Simulation summary

CsAsBr4 (space group C2/m); hybrid DFT (HSE06); calculated bandgap: 3.33 eV